Computed values

trigonal W2Zr2S5Se3 (P3m1) was studied in optB88-vdW, where its D(E) averaged from about 0.4 eV below to about 0.4 eV above EF equals 0.343 states/eV per atom.

trigonal titanium tantalum vanadium carbide (Ti2TaV3C4) (P-3m1) (at 4 GPa) was studied in PBEsol, where its magnetic moment equals 0.17 μB per atom.